Computed values

| Formula | Space group | Functional | Remark | Photon energy at which absorption reaches 1 per μm [eV] |
|---|---|---|---|---|
| Cs2CaSnH6 | P4mm | r2SCAN with independent particles and r2SCAN's gap, where absorption reaches 1 per μm | - | 0.62 |
| orthorhombic strontium niobium nitride Sr2NbN3 | Cmc2_1 | r2SCAN with independent particles and HSE06's gap, where absorption reaches 1 per μm | by direct transitions alone, 0.26 eV above the indirect gap | 3.67 |
| rhombohedral GaLuSeS | R3m | r2SCAN with independent particles and HSE06's gap, where absorption reaches 1 per μm | by direct transitions alone, 1.42 eV above the indirect gap | 2.83 |
| hexagonal potassium barium vanadium sulfide K3BaVS5 | P6_3mc | r2SCAN+rVV10 with independent particles and HSE06's gap, where absorption reaches 1 per μm | - | 1.18 |
| tetragonal MgLaSbO | P4/nmm | r2SCAN with independent particles and r2SCAN's gap, where absorption reaches 1 per μm | by direct transitions alone, 1.12 eV above the indirect gap | 2.37 |
| Ca(N3)2 | Fddd | r2SCAN+rVV10 with independent particles and HSE06's gap, where absorption reaches 1 per μm | 0.50 eV above the gap | 5.31 |
| Ba2AgPI2 | P63/mmc | r2SCAN+rVV10 with independent particles and HSE06's gap, where absorption reaches 1 per μm | - | 1.78 |
| monoclinic SrSeBr | P2_1/c | an independent-particle absorption spectrum (r2SCAN, shifted to HSE06's gap) | by direct transitions alone, 0.49 eV above the indirect gap | 2.26 |
| tetragonal magnesium indium tin phosphide MgIn2SnP4 | I-42m | r2SCAN+rVV10 with independent particles and r2SCAN+rVV10's gap, where absorption reaches 1 per μm | - | 1.51 |
| orthorhombic germanium telluride | Cmc2_1 | r2SCAN+rVV10 with independent particles and HSE06's gap, where absorption reaches 1 per μm | by direct transitions alone, 0.17 eV above the indirect gap | 0.86 |
| tetragonal potassium gallium tin oxide KGa5Sn8O16 | I-4 | r2SCAN with independent particles and HSE06's gap, where absorption reaches 1 per μm | by direct transitions alone, 0.08 eV above the indirect gap | 3.27 |
| AgI2 | C2/m | r2SCAN+rVV10 with independent particles and HSE06's gap, where absorption reaches 1 per μm | by direct transitions alone, 0.60 eV above the indirect gap | 2.43 |